First-principles data

CuAlI4 [I-4, #82] / Hartree-Fock / max. Γ phonon freq. (computed cell): 349.6 cm⁻¹
Pb3STe2 [P-3m1, #164] / PET-MAD-S 1.6 (machine-learned potential) / max. Γ phonon freq. (computed cell): 180.6 cm⁻¹
ordered Cs0.75K0.25H [Pm-3m, #221] / PBEsol / max. Γ phonon freq. (computed cell): 550.0 cm⁻¹ / isotropic Poisson ratio (VRH): 0.209 / polycrystalline longitudinal sound velocity: 2.603 km/s / polycrystalline transverse sound velocity: 1.579 km/s / Debye temperature (elastic): 169.1 K
Hg2At3Br [Cm, #8] / r2SCAN+D3(BJ) / max. Γ phonon freq. (computed cell): 208.7 cm⁻¹ / excess enthalpy over a mechanical mixture of Cmc21 HgAt2 and Cmc21 HgBr2: 4.161 meV/atom
ZrTa5 [P2/m, #10] / SevenNet-l3i5 (machine-learned potential) / max. Γ phonon freq. (computed cell): 187.5 cm⁻¹
MnTe [Cmc21], +1.2% biaxial strain in the (100) plane / SevenNet-0+D3(BJ) (machine-learned potential) / max. Γ phonon freq. (computed cell): 184.6 cm⁻¹
Mg4SSe3 [Amm2] / PBEsol / max. Γ phonon freq. (computed cell): 322.5 cm⁻¹
MnCdTe2 [P-4m2] / r2SCAN / max. Γ phonon freq. (computed cell): 184.5 cm⁻¹ / largest on-site spin moment: 4.572 μB / excess enthalpy over a mechanical mixture of F-43m CdTe and F-43m MnTe: -10.79 meV/atom
Sn2TeSe4S2 [C2, #5] / r2SCAN+D3(BJ) / max. Γ phonon freq. (computed cell): 293.6 cm⁻¹ / excess enthalpy over a mechanical mixture of P-31m Sn2TeS6 and P-31m Sn2TeSe6: 3.097 meV/atom
BaSrLaTaO6 [R3, #146] / r2SCAN / max. Γ phonon freq. (computed cell): 777.5 cm⁻¹ / excess enthalpy over a mechanical mixture of R-3 Ba2LaTaO6 and R-3 Sr2LaTaO6: 5.725 meV/atom
tetragonal zircon bismuth vanadate / r2SCAN / max. Γ phonon freq. (computed cell): 876.7 cm⁻¹
BeZnTe2 [P-4m2, #115] / r2SCAN+D3(BJ)-ATM / max. Γ phonon freq. (computed cell): 470.6 cm⁻¹ / excess enthalpy over a mechanical mixture of F-43m ZnTe and F-43m BeTe: 19.61 meV/atom
CsRbAu2F8 [Imm2] / PBEsol / max. Γ phonon freq. (computed cell): 585.6 cm⁻¹
Y6WO12 [R-3] / PBEsol / max. Γ phonon freq. (computed cell): 782.3 cm⁻¹
BeZnSe2 [P-4m2] / r2SCAN / max. Γ phonon freq. (computed cell): 512.7 cm⁻¹ / excess enthalpy over a mechanical mixture of F-43m ZnSe and F-43m BeSe: 26.89 meV/atom
Ag3O2 [R-3m] / SevenNet-l3i5 (machine-learned potential) / max. Γ phonon freq. (computed cell): 495.2 cm⁻¹
potassium calcium iodide [Cmcm, #63] / PBEsol / max. Γ phonon freq. (computed cell): 192.8 cm⁻¹
Ga3AlO6 [R-3] / r2SCAN+D3(BJ)-ATM / max. Γ phonon freq. (computed cell): 775.0 cm⁻¹
Ba2CuAgO3 [Cm] / r2SCAN / max. Γ phonon freq. (computed cell): 683.1 cm⁻¹ / excess enthalpy over a mechanical mixture of C2/m Ba2Cu2O3 and C2/m Ba2Ag2O3: 6.740 meV/atom
Na2AgTlBr6 [R3, #146] / HSE06 / max. Γ phonon freq. (computed cell): 152.7 cm⁻¹
ordered Al0.5In1.5SbBi [Fmm2, #42] / r2SCAN / max. Γ phonon freq. (computed cell): 282.7 cm⁻¹ / excess enthalpy over a mechanical mixture of P-4m2 In2SbBi and P-4m2 Al2SbBi: 3.386 meV/atom
RbBeBr3 [Cmc21] / PET-OMat-S (machine-learned potential) / max. Γ phonon freq. (computed cell): 530.5 cm⁻¹
rock-salt magnesium selenide [Fm-3m, #225] / r2SCAN / max. Γ phonon freq. (computed cell): 328.4 cm⁻¹
MoWN [Pmmn, #59] / SevenNet-0 (machine-learned potential) / max. Γ phonon freq. (computed cell): 527.7 cm⁻¹ / excess enthalpy over a mechanical mixture of Pmmn Mo2N and Pmmn W2N: 8.075 meV/atom